First-principles data

compound & system & functional & remark & absolute height of the 1st of 2 peaks in the oxygen K-edge absorption spectrum [Mb] & X-ray absorption cross-section σ at the 2nd of 2 O K-edge peaks [Mb] \\
\hline
amorphous InGaZnO4 & O atom (of a hydroxyl; neighbours Ga at 2.00 Å (which has 5 O), In at 2.28 Å (5 O); H at 0.982 Å; 0.98 Å from the defect) at interstitial H (charge +1; as a hydroxyl; nearest metals Ga at 2.4 Å, In at 2.6 Å, Ga at 2.8 Å, Ga at 2.9 Å and Zn at 3.0 Å), 1 eV broadening, energy scale calibrated to ZnO's measured peak & LAK with a full core hole on r²SCAN geometries & not checked against measurements; a learned potential made the glass; includes a lasting rearrangement of the glass & 0.80 & 1.24 \\